With DD-PBE0 on HSE06 geometries, we obtain for the calcium–magnesium complex (Ca_Al–Mg_Al) in 2H-AlN (charge -1, spin 1/2, about Cs symmetry, nucleus: Al with 4 N at 1.87 to 1.90 Å, 4.5 Å from the atom with the most spin, mean of 2 alike) a ²⁷Al CQ of 2.36 MHz and a site spin magnetisation (Voronoi-cell integration) of 0.004 electrons.

With HSE06, we obtain for a rhenium-on-aluminum substitution (Re_Al) in corundum (Al₂O₃) (charge +2, spin 1, about C1 symmetry, nucleus: Al with 6 O at 1.84 to 1.96 Å, 3.33 Å from the atom with the most spin, the lower in axial coupling's size of 2 such) a ²⁷Al CQ of -1.62 MHz, an EFG asymmetry parameter η of 0.71, a site spin magnetisation (Voronoi-cell integration) of 0.005 electrons, a Ns↑ − Ns↓ in the atom's PAW sphere of 0.002 electrons, a site-projected net spin of p character (PAW sphere) of 0.002 electrons and an integrated d spin density inside the atomic PAW sphere of 0.001 electrons.

With r2SCAN on HSE06 geometries, we obtain for the aluminum–nitrogen complex (Al_Zr–N_O) in ordered Hf₀.₅Zr₀.₅O₂ [Pc, No. 7] (polar orthorhombic phase, Hf and Zr in alternate (001) planes, charge +3, spin 1/2, on the O site with 1 Hf and 2 Zr at a mean 2.11 Å, about C1 symmetry, nucleus: Al with 4 O at 1.79 to 1.90 Å, 1 N at 1.94 Å, 1 Hf at 2.92 Å and 1 Zr at 2.92 Å, part of the defect, 1.94 Å from the atom with the most spin) a ²⁷Al CQ of 12.5 MHz and a site spin magnetisation (Voronoi-cell integration) of 0.015 electrons.

Calculations on Al on Si's site next to interstitial H in ZrSiO4 [I41/amd] (charge +1, spin 1/2, about C1 symmetry, nucleus: Al with 4 O at 1.68 to 1.81 Å, part of the defect, 1.81 Å from the atom with the most spin) with PBEsol on HSE06 geometries yield a ²⁷Al CQ of -17.0 MHz and a site spin magnetisation (Voronoi-cell integration) of -0.002 electrons.